Simulation summary

## Bi3GaO6 in P21/c, monoclinic
r²SCAN with spin–orbit coupling results
valence-band spin-splitting energy: 0.00 meV
coefficient α of the SOC-induced valence-band spin splitting: 0.00 eV Å
SOC-induced conduction-band spin splitting: 0.00 meV
spin-splitting strength α in the conduction band: 0.00 eV Å

## Ag2PbSnCl6 in R3, rhombohedral
r²SCAN with spin–orbit coupling results
valence-band spin-splitting energy: 0.00 meV
coefficient α of the SOC-induced valence-band spin splitting: 0.06 eV Å
SOC-induced conduction-band spin splitting: 200 meV
spin-splitting strength α in the conduction band: 0.91 eV Å

## Na2BeSiSe4 in I-4, tetragonal
r²SCAN with spin–orbit coupling results
valence-band spin-splitting energy: 7 meV
coefficient α of the SOC-induced valence-band spin splitting: 0.18 eV Å
SOC-induced conduction-band spin splitting: 0.00 meV

## RbSeF5 in Pnma, orthorhombic
r²SCAN with spin–orbit coupling results
valence-band spin-splitting energy: 0.00 meV
coefficient α of the SOC-induced valence-band spin splitting: 0.00 eV Å
SOC-induced conduction-band spin splitting: 0.00 meV
spin-splitting strength α in the conduction band: 0.00 eV Å